Simulation summary

[PBE] Hf2Rh5AlB2 in #127: magnetic moment = 0.00 Bohr magnetons per atom
[r2SCAN+U] Rb2NiPdF6 in Pmma: ΔE_f = -2.40 eV/atom
[r2SCAN+rVV10] MgPdF6 in P21/c: magnetic moment = 0.00 Bohr magnetons per atom
[HSE06] NaZnGeF7 in #46: magnetic moment = 0.00 Bohr magnetons per atom